First-principles data

Calculations on a C atom (bonded to 3 H and Pt; C-Pt 2.12 Å) of intact adsorbed Pt(MeCp)Me3 on distorted cubic TaN(100) without adsorbates (at a coverage of 0.65/nm²) with r2SCAN on r2SCAN+rVV10 geometries (remark: the thin slab distorts; the surface is metastable, as it has a lower form; partly dissociated, with a bond stretched by over 18%) yield a ground-state QTAIM charge of C of -0.11 e, a q_Bader(C) with the core hole (hole charge included) of -1.08 e and an adsorbate's uptake of Bader electrons in response to core ionisation (overstates the charge transfer) of 0.45.